First-principles data

| compound | case | functional | remark | Hirshfeld moment on Ag [Bohr magnetons] | total magnetisation [Bohr magnetons] |
|---|---|---|---|---|---|
| lone silver (Ag) atom on free-standing pristine monolayer 1H-MoS2, lattice stretched 6% in both in-plane directions | relaxed adsorption geometry | r2SCAN+rVV10 | the spin state depends on the k-mesh | 0.00 | 1 |